DFT results

We ran DFT (PBEsol) on sinoite (Si2N2O) ((010)-plane biaxial strain: -1.5%) and found that its energy relative to the unstrained cell is 5.673 meV/atom and its mean in-plane stress, positive in tension is -4.810 GPa.